First-principles data

Formula, Symmetry, Functional, Result, experiment
LaZrS3, Cmcm, r2SCAN meta-GGA, average interband ε₂ between 800 and 2500 nm 4.7, -
KBiW2O8, C2/c, r2SCAN meta-GGA, volume 14 Å3/atom, -
tau-boride Tm2Ni21B6, -, r2SCAN meta-GGA, unscreened intraband plasma energy 2.79 eV; position of the lowest plasmon resonance 11.17 eV; −ε′/ε″ (633 nm) 0.24; solar absorptance of an opaque sample 39 %; VLT (10 nm film) 28 %; average interband ε₂ between 800 and 2500 nm 53, -
Ni5S4, I-42m, r2SCAN meta-GGA, occupation n_3d per Ni atom 8.7; occupied Ni 3d band center relative to the Fermi level -2.21 eV; occupation n_3p per S atom 4.6; occupied S 3p band center relative to the Fermi level -5.15 eV, -
NaCo2Mo2O10H3, C2/m, r2SCAN+U, bandgap pressure coefficient αP -39.8 meV/GPa; calculated slope of Eg versus the natural logarithm of volume 2.51 eV; calculated change in the smallest direct energy gap per unit volumetric strain 2.55 eV; logarithmic derivative of the magnetic moment with respect to volume 0.02; hydrostatic bulk modulus 63.0 GPa, -
monocelsian (BaAl2Si2O8), -, r2SCAN shifted to the HSE06 gap, "589 nm refractive index along an indicatrix axis inclined at 34° to a 1.58; n (E ∥ b, λ = 589 nm) 1.59; refractive index at 23° from [001] at a wavelength of 589 nm 1.60", "refractive index = 1.59 (celsian, at 589 nm, single listed value)"
Sc2Pt2In, Immm, r2SCAN meta-GGA, ε2 at 3 eV excluding the intraband (Drude) term 11; ε2 at 5 eV excluding the intraband (Drude) term 8.8, -
Sr3Pd3Al, C2/m, r2SCAN meta-GGA, ωp 2.63 eV; rms Fermi velocity ⟨v_F²⟩^(1/2) 3.73 ×10⁵ m/s; λ × ρ0 30.4 ×10⁻¹⁶ Ω m²; minimum unscreened plasma frequency 2.14 eV; highest plasma frequency ωp in any direction 2.91 eV; resistivity × MFP along the best axis 27.6 ×10⁻¹⁶ Ω m², -
CuCoS2, R-3m, r2SCAN meta-GGA, electron band mass 0.52 m0, -
Li2IrF6, P42/mnm, r2SCAN meta-GGA, principal EFG component Vzz at the Li site -0.041 ×10²¹ V/m²; Li-site field-gradient asymmetry parameter 0.24; magnitude of the Li quadrupole coupling constant 0.040 MHz; highest Li NQR frequency 0.020 MHz, -
MgInSb, Pnma, r2SCAN + SOC, valence-band spin splitting 0.00 meV; α (VB spin splitting) 0.00 eV Å; SOC-induced conduction-band spin splitting 0.00 meV; spin-splitting coefficient α for conduction electrons 0.00 eV Å, -
VMoO5, P4/n, r2SCAN+U+rVV10, principal EFG component Vzz at the V site 6.85 ×10²¹ V/m²; V-site field-gradient asymmetry parameter 0.00; magnitude of the V quadrupole coupling constant 8.61 MHz; highest V NQR frequency 1.85 MHz; principal EFG component Vzz at the Mo site 3.63 ×10²¹ V/m²; Mo-site field-gradient asymmetry parameter 0.00, -
Ti2TaAl, Cmcm, r2SCAN meta-GGA, G 68.1 GPa; elastic modulus (E) 176 GPa; Poisson's ratio 0.29; ρ_calc 7.55 g/cc; hydrostatic bulk modulus 142 GPa; universal anisotropy 0.23, -
SrLa3Fe, Pm-3m, r2SCAN + SOC, Fe orbital moment for magnetization along the a axis 0.035 Bohr magnetons, -
ZrTaCo2Ir2Zn2, P-4m2, r2SCAN meta-GGA, formation energy per atom -0.5 eV per atom, -
ScMg2Rh, Cmcm, r2SCAN meta-GGA, occupation n_3d per Sc atom 1.9; occupied Sc 3d band center relative to the Fermi level -1.81 eV; occupation n_4d per Rh atom 8.8; occupied Rh 4d band center relative to the Fermi level -2.48 eV, -